Calculated properties

## gamma-AlTi, superlattice period 1 + 1
LAK results
atomic volume: 16.4 Å3/atom